{"formula": "RhPtAg", "sg": "P4/nmm", "xc": "r2SCAN", "volume-specific absorption cross-section σ_abs/V of a small sphere in H₂O (400–700 nm) [μm²/μm³]": 11, "volume-specific absorption cross-section σ_abs/V of a small sphere in H₂O (700–1350 nm) [μm²/μm³]": 2.2}